formula & symmetry & system & functional & calculated minimum direct energy gap [eV] \\
\hline
ordered W0.5Mo0.5Se1.5Te0.5 & P3m1 & - & HSE06 & 1.750 \\
LiScS2 & R-3m & -2% biaxial strain in the (0001) plane & GGA-PBEsol & 2.331 \\
ordered GeS0.25Se0.75 & Pm & -1% uniaxial strain along [010] & HSE06@PBE & 1.522 \\
RbClF2 & R-3m & - & GW (G0W0 from PBE) & 7.378 \\